DFT-r2SCAN run on HfGeTe (P4/nmm) finished: modulus of rigidity = 33 GPa, Young modulus = 78 GPa
r2SCAN+rVV10 run on Nb3AlC2 (P63/mmc) finished: modulus of rigidity = 151 GPa, Young modulus = 367 GPa
r2SCAN+rVV10 run on BaB2S4 (Cc) finished: modulus of rigidity = 20 GPa, Young modulus = 50 GPa
r2SCAN+U+rVV10 run on NiPt3O6 (Cmmm) finished: modulus of rigidity = 74 GPa, Young modulus = 201 GPa